GAM gives Li2SnPbBr6 (lithium tin lead bromide) (Pm) (remark: doubtful: it includes the strain energy of another functional's geometry) an energy of mixing from LiSnBr3 and LiPbBr3 in the P21/m structure of 0.054 meV/atom.